Calculated properties

Compound, Symmetry, Case, Theory, Remark, Result
AlB2N3, "Pm, no. 6", "neutral N interstitial, 48-atom cell", HSE06, -, computed E_LUMO − E_HOMO 2.558 eV; total spin magnetic moment of the cell 1 μB; highest spin magnetic moment among all atomic sites 0.416 μB
Nb2Ru2CN, "Imma, no. 74", -, HSE06, -, cell volume per atom 11.9 Å3/atom
Ag7Cu, P4/mmm, "(110) surface, 4.0 Å film", PBEsol, -, "near-Fermi-level density of states (DOS, window half-width ≈ 0.2 eV) 0.299 states/eV per atom"
HfPdAgAl, F-43m, -, MS-PBEl, -, cell volume per atom 16.8 Å3/atom
BiInO3, "R3c, no. 161", "(11-20) surface plane, 11.7 Å film", r²SCAN+D3(BJ), -, computed band-gap energy 2.69 eV
BaSrNCl, R3m, "(11-20) surface, 7.9 Å film", HSE06, -, mean nearest-neighbor separation 2.572 angstrom; film thickness (nucleus to nucleus) 6.385 angstrom; shortest interatomic distance 2.408 angstrom
Rb3HCl2, "P-3m1, no. 164", "(10-10) surface plane, 11.7 Å film", PBEsol, -, electron affinity χ 0.96 eV
ordered In0.5Ga1.5NSb, "R3m, no. 160", "(11-20) surface plane, 9.5 Å film", PBEsol, -, surface formation energy 0.05 J/m²
Ti4Fe3Pd, "P4/mmm, no. 123", "neutral Fe vacancy (site 2 of 3), 32-atom cell, from the pure elements", PBEsol, -, E_f 1.44 eV
tetragonal Pb3O4, -, "Fe-for-Pb substitution (3-fold site), 1 in 12", r2SCAN, -, "unit cell dimension a 8.888 angstrom; c lattice constant 6.645 angstrom; ⟨dNN⟩ (dopant site, 3-fold coordination) 1.869 angstrom; relative variation of the volume per atom -0.156 %"
In6GaBi2, "C2/m, no. 12", "(100) surface plane, 9.2 Å film", HSE06, doubtful: it includes the strain energy of another functional's geometry, surface formation energy 0.31 J/m²
ScAg2In, Fm-3m, "neutral Ag vacancy, 64-atom cell, from the pure elements", SG4, doubtful: it includes the strain energy of another functional's geometry, E_f 0.88 eV
CeAl, "Cmcm, no. 63", "(110) surface plane, 14.4 Å film", PBEsol, -, "near-Fermi-level density of states (DOS, window half-width ≈ 0.2 eV) 2.884 states/eV per atom; spin polarisation of the electronic states near the Fermi level 55.82 %; highest spin magnetic moment among all atomic sites 0.928 μB"
In3Ga3AlAs7, Cm, "Fe substituting for Ga (site 2 of 3), 1 in 9", r2SCAN, -, "unit cell dimension a 18.07 angstrom; lattice parameter b 4.139 angstrom; c lattice constant 10.12 angstrom; ⟨dNN⟩ (dopant site, 4-fold coordination) 2.448 angstrom; relative variation of the volume per atom -0.117 %"
MgMnSn, "P4/nmm, no. 129", -, PBEsol, -, "near-Fermi-level density of states (DOS, window half-width ≈ 0.4 eV) 0.643 states/eV per atom; spin polarisation of the electronic states near the Fermi level -23.24 %; highest spin magnetic moment among all atomic sites 2.467 μB"
ordered Cd0.5Zn0.5SiAs2, "I-4, no. 82", -, PET-MAD-S 1.6+D3(BJ) (machine-learned potential), -, bulk elastic modulus 70 GPa